DFT results

According to LDA, wurtzite AlN with Zn on 8.33% of the cation sites and Si on 8.33% of the cation sites ((0001) film at 0% biaxial strain, one quasi-random Al40Zn4Si4N48 cell, uniform polarization reversal through the layered hexagonal structure) (remark: not checked against measurements) has a polarization reversal barrier of 424.8 meV per formula unit, a ΔE between final and initial polarization states, E_final − E_initial, with dopants kept on their original sites of 0.6 meV per formula unit and a P_sp (half the switching charge along c) of 137.7 μC/cm².

At the r2SCAN level, cation-codoped polar orthorhombic Hf0.5Zr0.5O2 containing Ca (6.25% of cation sites) and Nb (12.5% of cation sites) (stress-free, one quasi-random Hf13Zr13Nb4Ca2O64 cell, uniform polarization reversal with the polar and spacer layers swapping roles) (remark: not checked against measurements) shows a polarization reversal barrier of 47.8 meV per formula unit, a ΔE between final and initial polarization states, E_final − E_initial, with dopants kept on their original sites of 5.2 meV per formula unit and a P_sp (half the switching charge along c) of 51.5 μC/cm².